First-principles data

Compound	Space group	System	lab value	Functional	Remark	Result
CdI2-type GeI2	-	-	-	r2SCAN+rVV10	-	magnetic moment per atom 0.00 μ_B/atom
Zr3Ag4Zn2	Cccm, No. 66	-	-	Meep, on r2SCAN	-	WGP extinction ratio at 365 nm 21.7 dB; transmittance of the wire-grid polariser at a wavelength of 365 nm 66 %
CdZnTeS	R3m	-	-	HSE06+D3	-	magnetic moment per atom 0.00 μ_B/atom
Ba2GeP2	P2_1/c, No. 14	-	-	HSE06+D3	-	magnetic moment per atom 0.00 μ_B/atom
AgCd2InS4	Cm	-	-	r²SCAN	-	density 4.77 g/cc; formation energy with respect to competing phases 24 meV atom⁻¹; crystal binding energy relative to isolated atoms 3.07 eV/atom
Cs2Sb4O11	C2/m, No. 12	-	-	r²SCAN	-	lattice contribution to the thermal conductivity at 300 K, maximized over direction (Boltzmann equation, r2SCAN functional) 2.91 W m⁻¹ K⁻¹
HfTi4Bi4	I4/m, No. 87	-	-	r²SCAN	-	calculated VBM–CBM gap 0.00 eV
In4AsTe3	I4/mmm	-	-	r2SCAN+rVV10	-	density 6.85 g/cc; formation energy with respect to competing phases 92 meV atom⁻¹; crystal binding energy relative to isolated atoms 2.97 eV/atom; density of states at the Fermi level 0.32 per eV per atom
T2-phase Ta5GeB2	-	wavelength: 633, thickness: 10	-	r2SCAN, from the optical spectrum	-	plasma frequency of the Drude term 3.56 eV
akimotoite (MgSiO3)	R-3	-	MgSiO3 (enstatite, Pbca): band gap = 8.8 eV (300 K, normal-incidence specular reflectance)	HSE06	-	calculated VBM–CBM gap 8.14 eV
Sc4Se3S	Cmmm, No. 65	-	-	r2SCAN with the coupling to phonons	-	Sommerfeld coefficient γ (r2SCAN, SOC-corrected where applicable) 14.69 mJ/(mol K²)
ZnAlSbTe	R3m, No. 160	-	-	r2SCAN+rVV10 with independent particles and HSE06's gap, at long wavelengths	-	long-wavelength birefringence in the independent-particle approximation 0.028; n(0) (IPA) 2.93
ScPtBi	F-43m	-	-	r2SCAN+rVV10	-	modulus of rigidity 49 GPa; E 129 GPa
InSbTe3	R3m	-	-	r2SCAN, of the electrons alone, at long wavelengths	-	Δn 0.478; refractive index n 4.047
CoSb2-type RhP2	-	-	-	TASK	-	calculated E_g^dir − E_g (TASK) 0.46 eV
Ge5Te4Se	I4/mmm	-	-	r2SCAN+rVV10	-	modulus of rigidity 45 GPa; E 106 GPa
Co(C6H6O2N4S)2(NO3)2	P-1, No. 2	-	-	r²SCAN	-	TDDFT absorption depth at 30.4 nm 25.0 nm; TDDFT absorption depth at 58.4 nm 9.6 nm; TD-DFT reflectivity R at λ = 30.4 nm 0.68 %; TD-DFT reflectivity R at λ = 58.4 nm 7.34 %
PdAg2	P4/mmm, No. 123	-	-	r2SCAN+rVV10	-	mean atomic volume 16.1 Å³/atom
rhombohedral BaTiO3	-	-	-	G0W0 from r2SCAN (with r2SCAN's spin-orbit coupling added)	-	calculated direct QP gap (G₀W₀+SOC) 4.60 eV; calculated G₀W₀+SOC gap difference E_g(direct) − E_g(fundamental) 0.36 eV
PbTaS2	P6_3/mmc, No. 194	-	-	r²SCAN	-	principal plasma energy ratio ħω_p,mid/ħω_p,max 1; fraction of incident solar radiation absorbed by a flat surface 51 %; visible light transmittance of a film 200 nm thick 0.00 %; −Re(ε)/Im(ε) at a wavelength of 555 nm 0.00; reflectivity at 555 nm 37 %; reflectance contrast between polarisations at 555 nm 19 points
ordered TiGe0.25Si0.75	P2_1/m, No. 11	-	-	r2SCAN, Reuss's bound at 300 K	-	r2SCAN Reuss-averaged bulk modulus at 300 K 143.3 GPa
Ba3SiO5	I4/mcm	(112) surface	-	r²SCAN	-	ionization potential 2.48 eV
HfTaAs(210)	Pnma, No. 62	-	-	r²SCAN	-	vacuum work function 4.02 eV
YTi2O5	Pmn2_1, No. 31	-	-	HSE06	without scattering by spins, k-mesh untested	300 K lattice thermal conductivity (LTC) along a from the Peierls–Boltzmann equation using HSE06 6.42 W m⁻¹ K⁻¹; phononic thermal conductivity κ_ph parallel to the crystallographic b axis at 300 K from the BTE at the HSE06 level 4.34 W m⁻¹ K⁻¹; c-axis lattice thermal conductivity at 300 K from the Boltzmann transport equation with HSE06 3.97 W m⁻¹ K⁻¹; direction-averaged LTC in the isotopically pure limit at 300 K (phonon BTE at the HSE06 level) 4.93 W m⁻¹ K⁻¹; maximum directional lattice thermal conductivity κ_lat at T = 300 K (BTE with HSE06 force constants) 6.42 W m⁻¹ K⁻¹